Calculated properties

Calculations on H diffusion along the Σ3(111)[1-10] symmetric tilt GB in fcc Ir with r²SCAN (remark: this method missed its lab check) yield a segregation energy relative to the most stable site in bulk Ir (negative = favourable) of -0.01 eV.